Crystal, Symmetry, System, Theory, Remark, Result, observed
Rb₂Co₂NiS₄, Fmmm, "Au-on-Ni substitution, substitution level 1/4", r2SCANh, -, total spin magnetic moment of the cell 9 μ_B, -
ordered GeMgS₁.₅Te₀.₅, Cm, -, DFT-PBEsol, -, median of the energy distribution of optical transitions 2.945 eV, -
ordered Sc₂CuGa₀.₅Al₀.₅, R3̄m, "Pb-on-Al substitution, substitution level 1/4", HISS, -, DOS within ~0.4 eV of EF 0.406 states/eV per atom, -
BiInNi₂O₆, R3, -, AM05+U, "doubtful: the cells may be in different spin or electronic states, so their differences needn't come from the stated change", DOS within ~0.4 eV of EF 0.395 states/eV per atom, -
Si₄C, C2, "B-on-C substitution, substitution level 1/8", DFT (r2SCAN), -, lattice constant a 11.03 Å; lattice constant b 5.026 Å; cell parameter along the c axis 7.867 Å; average nearest-neighbor distance at the 4-coordinate dopant site 2.019 Å; change in average atomic volume 0.982 %, -
Ga4PAs2Sb, P-42m, "N substituting for As, 1 in 8", hybrid DFT (HSE06), -, calculated largest Eg near the Fermi energy 0.493 eV; calculated energy gap between occupied and unoccupied states 0.493 eV, -
CoNi₃Cu₂ (100) surface, Pmn2₁, thickness t = 3.7 Å, HSE03, -, vacuum work function 4.32 eV, -
Mg₂LaZn₄ (100) surface, I4/mmm, thickness t = 3.5 Å, r2SCAN+SOC, -, E_surf 1.12 J m⁻², -
Sr₆Zn₅Al (100) surface, Cmmm, thickness t = 8.1 Å, hybrid DFT (HSE06), -, calculated band-gap energy 0.00 eV, -
Sr₄IrO₆, R3̄c, "Rh-on-Ir substitution, substitution level 1/4", rev-vdW-DF2, -, total spin magnetic moment of the cell 4.001 μ_B; largest on-site spin moment 0.750 μ_B, -
MgZrSb, P4/nmm, -, SOGGA, -, V/N 22.6 Å^3/atom, -
A15 Nb3Al, Pm-3n, -, PBEsol+DMFT, -, largest long-lived d-shell local moment in the paramagnetic state 0.194 μ_B; maximum instantaneous local moment of a d shell 1.744 μ_B; quasi-particle mass in units of the bare band mass 1.133, -
K₂MnHgCl₆ (110) surface, P1̄, thickness t = 14.4 Å, r2SCAN+rVV10, not the ground state, largest on-site spin moment 4.421 μ_B, -
Mg₁₂PtIn₃, P4/mmm, -, DFT-PBEsol, -, DOS within ~0.4 eV of EF 0.419 states/eV per atom, -
ordered In₀.₅Ga₀.₅Sb (110) surface, Pmc2₁, thickness t = 7.7 Å, DFT (r2SCAN), -, E_surf 0.41 J m⁻², -
LaCuO₃, Imma, "neutral O monovacancy (5-fold site), 40-atom simulation cell", SOGGA, -, DOS within ~0.4 eV of EF 0.258 states/eV per atom, -
Cr₂Al (101̄0) surface, P3̄m1, thickness t = 3.5 Å, HISS, -, DOS within ~0.2 eV of EF 0.496 states/eV per atom, -
NbRu₃ (0001) surface, P6₃/mmc, thickness t = 6.5 Å, rev-vdW-DF2, -, DOS within ~0.2 eV of EF 1.208 states/eV per atom, -
CdAs₂, P4₁2₁2, -, hybrid DFT (HSE06), -, lattice constant a 5.645 Å; cell parameter along the c axis 20.76 Å; ρ_calc 5.267 g/cm3; mean NN distance 2.483 Å; minimum interatomic distance 2.399 Å, CdAs2 (I4122): density = 5.8 g/cm³ (directly measured)
Hf4TiN5, I4/m, "(110) surface, 14.9 Å film", hybrid DFT (HSE06), -, DOS within ~0.2 eV of EF 0.324 states/eV per atom, -
CdAlAsSe, R3m, -, hybrid DFT (HSE06), -, lattice constant a 4.125 Å; cell parameter along the c axis 20.73 Å; ρ_calc 4.783 g/cm3; mean NN distance 2.485 Å; minimum interatomic distance 2.421 Å, -
Hf₄GaSnN₂, P6̄m2, -, PET-OMAD-S (machine-learned potential), -, V/N 15.7 Å^3/atom, -
Hf₅Se₄, I4/m, "S-on-Se substitution, substitution level 1/12", DFT-PBEsol, -, substitution energy E_sub -0.44 eV, -
ordered ZrS₁.₇₅Se₀.₂₅, Cm, "two-dimensional (2D) nanosheet, 1-layer slab", HSE06+D3, -, cleavage energy Ecl 0.23 J m⁻², -